Computed values

| formula | case | method | remark | length of the shortest nitrogen–tantalum bond [Å] | distance from N to its farthest bonded Ta neighbor [Å] |
|---|---|---|---|---|---|
| θ-TaN(0001), with a full layer of NH in the places of the next N | surface N atom (bonded to 6 Ta; 2.7 Å below the surface's top heavy atom; one of 12 alike) | r2SCAN+rVV10 | an idealized termination | 2.20 | 2.24 |